Computed values

When orthorhombic As1 Bi3 Ga1 In3 (Pmm2, No. 25) is calculated with DFT-LDA (remark: doubtful: it includes the strain energy of another functional's geometry), the energy of formation is 0.01 eV/atom.
When orthorhombic Ge1 Ir1 Ni1 (Pmn2_1, No. 31) is calculated with optB88-vdW, the energy of formation is -0.12 eV/atom.
When trigonal Al10 Mo1 W1 (P312, No. 149) is calculated with SevenNet-l3i5 (machine-learned potential), the energy of formation is -0.23 eV/atom.
When trigonal In1 S1 Sc1 Si1 (P3m1, No. 156) is calculated with PBE+D3(BJ), the energy of formation is -0.63 eV/atom.